Computed values

Calculations on ZrCu2Ga [P63/mmc] with DFT (PBEsol) yield a lowest ω$_{opt}$(Γ) (< 0 if imaginary) of 106.7 cm^-1.
With PET-OMat-S (machine-learned potential), we obtain for Pb substituting for Al (PbAl) (site 1 of 2) in Al$_3$Mn [I4/mmm, No. 139] (1 of 27 replaced) a substitution energy E$_{sub}$ of 2.68 eV.
Calculations on MgYRh [Pnma] with TM yield a calculated energy gap of 0.00 eV.
With r2SCAN meta-GGA, we obtain for the (10-10) surface of ScMoO2 [R-3m] (4.4 Å film) (remark: doubtful: it includes the strain energy of another functional's geometry) a surface energy per unit area of 1.18 J/m^2.
With DFT-LDA, we obtain for CoMn$_3$ [I4/mmm, No. 139] an electronic DOS in a window of about ±0.2 eV centered on the Fermi energy of 1.498 states/eV per atom and a largest on-site spin moment of 0.000 Bohr magnetons.
With HSE06 hybrid DFT, we obtain for neutral antisite In on the Ga sublattice (InGa) (site 2 of 4) in AsGa$_2$In$_2$P$_3$ [Pm, No. 6] (cell size N$_{atoms}$ = 32) a calculated widest DOS gap near the Fermi level E$_F$ of 1.270 eV and a calculated gap between the highest occupied and lowest unoccupied levels of 1.270 eV.
When undoped SnNb2O6 (C2/c) is measured, the optical gap is 2.3 eV (powder, diffuse reflectance). With DSH, we obtain for Ta substituting for Nb in SnNb2O6 [C2/c] (1 in 8) a calculated widest DOS gap near the Fermi level E$_F$ of 2.981 eV and a calculated gap between the highest occupied and lowest unoccupied levels of 2.981 eV.
With r2SCAN meta-GGA, we obtain for GeNbNi [Pnma, No. 62] an electronic DOS in a window of about ±0.4 eV centered on the Fermi energy of 0.589 states/eV per atom.
With BEEF-vdW, we obtain for Cu2ZnGeTe4 [I-4] a calculated widest DOS gap near the Fermi level E$_F$ of 0.355 eV and a calculated gap between the highest occupied and lowest unoccupied levels of 0.000 eV.
With r2SCAN meta-GGA, we obtain for CoF$_6$Li$_2$Mg [R3, No. 146] a V/N of 10.1 Å³ per atom.
With r2SCAN meta-GGA, we obtain for AuCl$_6$Cs$_2$Cu [I4/mmm, No. 139] (remark: doubtful: two programs disagree under PBEsol) a 589 nm reflectivity of 9.569 % and an optical extinction coefficient at a wavelength of 589 nm of 0.643.
Calculations on an IS$_4$Ti$_2$Y(101) slab [P4/mmm, No. 123] (t$_{film}$ = 12.4 Å) with DFT-LDA (remark: doubtful: it includes the strain energy of another functional's geometry) yield a surface energy per unit area of 0.45 J/m^2.
With DFT (PBEsol), we obtain for a Ni$_3$Sn$_2$(10$\bar{1}$1) slab [R$\bar{3}$m, No. 166] (t$_{film}$ = 17.6 Å) an electronic DOS in a window of about ±0.2 eV centered on the Fermi energy of 0.674 states/eV per atom.
With DFT-LDA, we obtain for a neutral Mg vacancy (13-fold site) in Mg6YAg4 [P-6m2] (33-atom cell, from the pure elements) (remark: doubtful: it includes the strain energy of another functional's geometry) a formation energy E$_f$ of 1.67 eV.
With r2SCAN meta-GGA, we obtain for CaBe2Ge2-type Ir$_2$Si$_2$Tb a calculated energy gap of 0.00 eV.
Calculations on CuIn3 [P21/m] with DFT-LDA (remark: doubtful: it includes the strain energy of another functional's geometry) yield an E$_f$ of 0.03 eV atom⁻¹.